Computed values

r2SCAN+rVV10 gives N2O on the clean, siloxane-closed (0001) surface of α-quartz SiO2 (coverage 0.70 per nm², intact) a smallest interatomic distance between non-bonded adsorbate N and surface O atoms of 3.02 Å, a largest adsorption-induced change in N-N bond length of -0.001 Å and a largest change in N-O bond length on adsorption of 0.001 Å.